Calculated properties

When W3TaSe6Te2 (P-6m2) is calculated with MACE-MPA-0 (machine-learned potential) (remark: doubtful: it includes the strain energy of another functional's geometry), the energy of formation is -0.50 eV per atom.
We ran GGA-PBE on In2CuSn (P4/mmm) and found that its energy of formation is 0.09 eV per atom.
When Cd4 S1 Se1 Te2 (P4/mmm) is calculated with r2SCAN+rVV10, the energy of formation is -0.49 eV per atom.
When SrTiN2 (P4/nmm) is calculated with MACE-MPA-0 (machine-learned potential), the energy of formation is -1.42 eV per atom.